Calculated properties

hexagonal Nb₂Ni₃Ge (P6₃/mmc) by r2SCAN -> maximum on-site magnetic moment 0.59 μ_B, volume magnetization μ0M 0.45 T, unsigned degree of spin polarisation at EF 9 %, energy by which FM order is favored over the best competing order 32 meV per magnetic atom